DFT results

PBE+D3(BJ) run on In2SeS in R3m, Cl substituting for Se, 25% Cl finished: lattice parameter a = 3.941 Å, lattice constant c = 24.64 Å, average bond length at the dopant site (3 nearest neighbors) = 2.734 Å, lattice volume change on a per-atom basis = 0.152 %
DFT-PBEsol run on CoNi3Si8 in Pm-3m, cubic, point defect Mn(Ni), 1 in 6 finished: lattice parameter a = 5.353 Å, average bond length at the dopant site (8 nearest neighbors) = 2.296 Å, lattice volume change on a per-atom basis = -0.008 %
DFT-PBEsol run on Co4SiGe3 in R3, Fe substituting for Co (next to 6 Co, 6 Ge and 1 Si), under -1% of biaxial strain in the (0001) plane ({111} on the underlying cubic axes), 6.25% Fe finished: lattice parameter a = 6.351 Å, lattice constant c = 7.888 Å, average bond length at the dopant site (13 nearest neighbors) = 2.587 Å, lattice volume change on a per-atom basis = 0.074 %
DFT-PBE run on eta2-AlCu finished: lattice parameter a = 12.10 Å, b = 4.103 Å, lattice constant c = 6.921 Å
DFT-PBEsol run on L10 FeNi in P4/mmm finished: lattice parameter a = 2.467 Å, lattice constant c = 3.534 Å, mass per unit volume = 8.845 g/cm^3, nearest-neighbor distance averaged over all atoms = 2.467 Å, shortest nearest-neighbor distance = 2.467 Å; vs observed: a = 2.533, c = 3.582 Å (tetrataenite, X-ray diffraction); FeNi (tetrataenite, P4/mmm): density 8.28 g/cm³
DFT-PBE run on GaAl2N3 in Cm finished: lattice parameter a = 16.40 Å, b = 3.157 Å, lattice constant c = 5.102 Å
PBE+D3(BJ) run on SnPt2Se6 in C2/m finished: lattice parameter a = 12.20 Å, b = 3.816 Å, lattice constant c = 8.332 Å, mass per unit volume = 8.452 g/cm^3, nearest-neighbor distance averaged over all atoms = 2.545 Å, angle between the a and c axes of the conventional cell = 95.42 °
DFT-PBE run on LiPt, slab cut parallel to the (11-20) plane, about 8 Å thick finished: lattice parameter a = 4.239 Å, b = 4.770 Å, nearest-neighbor distance averaged over all atoms = 2.609 Å, z_max − z_min of the atomic positions = 7.646 Å
DFT-r2SCAN run on BaCu2As2 in I4/mmm, tetragonal, point defect Sn(As), 1 in 10 finished: lattice parameter a = 4.253 Å, lattice constant c = 11.66 Å, average bond length at the dopant site (4 nearest neighbors) = 2.632 Å, lattice volume change on a per-atom basis = 1.431 %
rev-vdW-DF2 run on WMoS2Te2 in P3m1, trigonal, point defect Ta(W), 1 in 4 finished: lattice parameter a = 3.374 Å, lattice constant c = 13.17 Å, average bond length at the dopant site (6 nearest neighbors) = 2.611 Å, lattice volume change on a per-atom basis = 0.647 %
DFT-PBE run on KFeTe2 in C2/c, Co substituting for Fe, under +3% of biaxial strain in the (010) plane, 1 in 8 finished: lattice parameter a = 8.035 Å, b = 12.33 Å, lattice constant c = 6.110 Å, average bond length at the dopant site (4 nearest neighbors) = 2.520 Å, lattice volume change on a per-atom basis = -0.953 %
r2SCAN+D3(BJ) run on Ta2Mo2SSe7 in P3m1, trigonal, point defect As(Se) (site 4 of 7), 4.76% As finished: lattice parameter a = 3.368 Å, lattice constant c = 25.56 Å, average bond length at the dopant site (3 nearest neighbors) = 2.522 Å, lattice volume change on a per-atom basis = -0.246 %